According to PBEsol, P5SbSr6 (P31m) has a mean atomic volume of 29 Å³/atom.

At the HSE06 level, Cu2GaTe4Zn (I-4) (ε_[100] = +1%, uniaxial) shows a theoretical VBM–CBM gap of 0.0 eV.

According to r2SCAN, Pt3AgGa2 (P4/mmm) has a mean density of states in a window of roughly ±0.2 eV centred on E_F of 0.337 states/eV per atom.

At the r2SCAN level, Al3AsIn2Sb4 (R3m) shows a bulk modulus B_0 of 53 GPa.

According to r2SCAN, WCo4NiSi9 (R3m) (-2.4% uniaxial strain along [1-100]) has a unit cell dimension a of 3.726 Å, a cell parameter along the c axis of 47.19 Å, a mass density of 6.316 g/cm3, a mean nearest-neighbour (NN) spacing of 2.275 Å, a distance from nickel to the closest atom in its first coordination shell of 2.310 Å and a distance from nickel to the furthest atom in its first coordination sphere of 2.473 Å.

At the HSE06 level, Ag3S4TiTl (P-43m) shows a theoretical lowest direct bandgap of 3.078 eV, a G_Hill of 6.90 GPa, a polycrystalline Young's modulus (Hill) of 19.37 GPa, a second-order elastic constant C11 of 54.60 GPa, a second-order elastic constant C12 of 23.23 GPa and a second-order elastic constant C44 of 3.69 GPa.

According to PBEsol, BMn2 (Fddd) (+3% equibiaxial strain in (100), other strain components zero) has a mean density of states in a window of roughly ±0.4 eV centred on E_F of 1.109 states/eV per atom, a ΔE vs. the undeformed cell of 36.45 meV/atom and a mean biaxial stress (tension positive) of 21.25 GPa.

At the MEAM (force field) level, Pt2Mo-type Ni2V (shear strain of +3% between the [010] and [100] directions) (remark: doubtful: it relaxed to a cell whose proportions differ from the given one's by over 8%) shows a ΔE vs. the undeformed cell of 4.463 meV/atom and a stress in shear of 3.918 GPa.

At the SG4 level, C3In3Lu (P63/mmc) shows a formation energy per atom of 0.5 eV per atom.

At the r2SCAN+rVV10 level, C10H14N4NiO10 (P-1) (pressurized to 2 GPa) shows a m_e* of 5.62 mₑ.

At the HSE06 level, CdLa6SiZn4 (Cmmm) shows a theoretical VBM–CBM gap of 0.0 eV.

At the PET-OMat-S (machine-learned potential) level, Hf2Pd9Pt3Sc2 (C2/m) shows a Debye temperature derived from elastic moduli of 323.5 K.